First-principles data

Compound  Symmetry  Functional  Result
tetragonal RuSc₂Zn₂  I4/mmm  DFT (PBEsol)  lowest Γ-point phonon frequency excluding acoustic modes (imaginary reported as negative) 114.0 1/cm
Ba3Sc4O9  R-3  DFT (r2SCAN)  lowest Γ-point phonon frequency excluding acoustic modes (imaginary reported as negative) -58.19 1/cm; ε∞ (isotropic average) 4.330; static refractive index n(0) averaged over directions 2.081; double refraction (ne − no) 0.059